Simulation summary

When an ordered monolayer of the amine C8H19N (R-NH2 → RNH2*, R = octyl) on bare Cu(111) surface is calculated with rev-vdW-DF2 (remark: this kind of calculation missed its lab check; at one density or more, not every molecule is bonded to the surface), the packing density with the lowest energy per molecule (out of 3.64, 4.55 and 5.21) is 3.64 molecules/nm².
When an ordered monolayer of the phosphonic acid C11H26NO3P (R-PO(OH)2 → RPO3H* + ½ H2, R = 11-aminoundecyl) on bare Ru(0001) surface is calculated with r²SCAN+rVV10 on rev-vdW-DF2 geometries (remark: this kind of calculation missed its lab check), the packing density with the lowest energy per molecule (out of 3.17, 3.97 and 4.54) is 4.54 molecules/nm².
We ran optB88-vdW on rev-vdW-DF2 geometries on an ordered monolayer of the alkyne C10H18 (R-C≡CH → RCC* + ½ H2, R = octyl) on bare Au(111) surface (remark: this kind of calculation missed its lab check; without the herringbone reconstruction) and found that its packing density with the lowest energy per molecule (out of 3.92, 4.58 and 5.49) is 4.58 molecules/nm².
We ran optB88-vdW on rev-vdW-DF2 geometries on an ordered monolayer of the thiol C6HF5S (R-SH → RS* + H*, R = pentafluorophenyl, H* on a surface anion) on clean Cu2O(111) surface (remark: this kind of calculation missed its lab check; a non-stoichiometric surface may be more stable; at one density or more, the molecules pull a cation off the surface, and may etch it; at one density or more, includes a rearrangement of the surface) and found that its packing density with the lowest energy per molecule (out of 2.15 and 3.23) is 2.15 molecules/nm².
When an ordered monolayer of the sulfonic acid C8H18O3S (R-SO3H → RSO3* + H*, R = octyl, H* on a surface anion) on bare (001) surface of the monoclinic polymorph of WO3 is calculated with optB88-vdW on rev-vdW-DF2 geometries (remark: this kind of calculation missed its lab check; at one density or more, protons moved, so the layer isn't quite the equation's product), the packing density with the lowest energy per molecule (out of 1.84 and 3.69) is 3.69 molecules/nm².
When an ordered monolayer of the sulfonic acid C6H6O3S (R-SO3H → RSO3* + H*, R = phenyl, H* on a surface anion) on α-Al2O3 (surface orientation (0001), no adsorbates) is calculated with rev-vdW-DF2 (remark: this kind of calculation missed its lab check; at one density or more, includes a rearrangement of the surface), the packing density with the lowest energy per molecule (out of 2.56, 3.41 and 5.11) is 2.56 molecules/nm².
When an ordered monolayer of the phosphonic acid C18H39O3P (R-PO(OH)2 → RPO3H* + H*, R = octadecyl, H* on a surface anion) on bare anatase TiO2(101) is calculated with rev-vdW-DF2 (remark: this kind of calculation missed its lab check; at one density or more, protons moved, so the layer isn't quite the equation's product), the packing density with the lowest energy per molecule (out of 2.58, 3.45 and 5.17) is 2.58 molecules/nm².
When an ordered monolayer of the alkene C14H25F3 (Si-H* + R-CH=CH2 → Si-CH2CH2R*, R = 12,12,12-trifluorododecyl) on Si(111), with one H on each top Si atom is calculated with optB88-vdW on rev-vdW-DF2 geometries (remark: this kind of calculation missed its lab check), the packing density with the lowest energy per molecule (out of 3.13 and 3.91) is 3.91 molecules/nm².